Au<sub>3</sub>Ca<sub>2</sub>Pd<sub>2</sub> (space group C2/m, monoclinic); SevenNet-l3i5 (machine-learned potential); energy of formation -0.66 eV per atom
In<sub>4</sub>SSe<sub>2</sub>Te, 2D form; HSE; energy of formation -0.58 eV per atom
Cu<sub>5</sub>Rh (space group Cmmm, orthorhombic); GGA-PBEsol; energy of formation 0.03 eV per atom
MnSi<sub>2</sub>Zr<sub>6</sub> (space group P-62m, hexagonal); PET-OMat-S (machine-learned potential); energy of formation -0.50 eV per atom
In<sub>8</sub>S<sub>3</sub>Se<sub>3</sub>Te<sub>2</sub> (space group Cm, monoclinic), 2D form, 1 ML; MS1 (remark: doubtful: it includes the strain energy of another functional's geometry); energy of formation -0.47 eV per atom
Au<sub>2</sub>CuSc<sub>3</sub> (space group P4/mmm, tetragonal); MACE-MPA-0 (machine-learned potential); energy of formation -0.63 eV per atom
Br<sub>6</sub>GePb<sub>2</sub> (space group P-31m, trigonal); r²SCAN+rVV10; energy of formation -1.06 eV per atom
SSe<sub>2</sub>Te<sub>2</sub>Zn<sub>5</sub> (space group Cm, monoclinic); GGA-PBEsol; energy of formation -0.57 eV per atom
GaRu<sub>4</sub>Ti<sub>5</sub> (space group P4/mmm, tetragonal); DFT-LDA (remark: doubtful: it includes the strain energy of another functional's geometry); energy of formation -0.70 eV per atom
Hf4Ag3AuCu16 (space group P-43m); GAM (remark: doubtful: it includes the strain energy of another functional's geometry); energy of formation -0.04 eV per atom
Pt<sub>2</sub>S<sub>2</sub>Se<sub>4</sub>Zr (space group Cm, monoclinic), 2D form, 1 ML; DFT-LDA (remark: doubtful: it includes the strain energy of another functional's geometry); energy of formation -0.69 eV per atom
AgSTeY (space group Cmm2, orthorhombic); DFT-LDA; energy of formation -1.20 eV per atom
Ga<sub>2</sub>In<sub>2</sub>S<sub>3</sub>Se<sub>3</sub> (space group R3, rhombohedral); HSE; energy of formation -0.55 eV per atom
Al<sub>2</sub>Au<sub>4</sub>Sr<sub>3</sub> (space group C2/m, monoclinic); DFT-LDA (remark: doubtful: it includes the strain energy of another functional's geometry); energy of formation -0.68 eV per atom
Ga<sub>3</sub>PdSn (space group P2<sub>1</sub>/m, monoclinic); r²SCAN+SOC (remark: doubtful: it includes the strain energy of another functional's geometry); energy of formation -0.18 eV per atom
Cd<sub>2</sub>MgSe<sub>5</sub>Zn<sub>2</sub> (space group R3m, rhombohedral); HSE; energy of formation -0.92 eV per atom
Hf5VRu4 (space group P4/mmm); HSE (remark: not the ground state; doubtful: it includes the strain energy of another functional's geometry); energy of formation -0.76 eV per atom
ordered PtSe<sub>1.5</sub>S<sub>0.5</sub> (space group P2/m, monoclinic); rev-vdW-DF2; energy of formation -0.39 eV per atom
Cu<sub>3</sub>IrNiTa (space group R3m, rhombohedral); MS-PBEl; energy of formation -0.16 eV per atom
Ag<sub>3</sub>Cu<sub>3</sub>La<sub>2</sub>Sr (space group P-62m, hexagonal); rMS-RPBEl (remark: doubtful: it includes the strain energy of another functional's geometry); energy of formation -0.18 eV per atom
Au6Ag2In (space group C2/m); r²SCAN+SOC (remark: doubtful: it includes the strain energy of another functional's geometry); energy of formation -0.09 eV per atom
Ba<sub>2</sub>CuIrOS<sub>5</sub> (space group Cm, monoclinic); N12 (remark: doubtful: it includes the strain energy of another functional's geometry); energy of formation -0.85 eV per atom
Ag<sub>6</sub>AlCu<sub>3</sub>In<sub>2</sub> (space group C2/m, monoclinic); r²SCAN; energy of formation 0.02 eV per atom
Ag<sub>4</sub>Cu (space group P4/mmm, tetragonal); r²SCAN+D3(BJ); energy of formation 0.05 eV per atom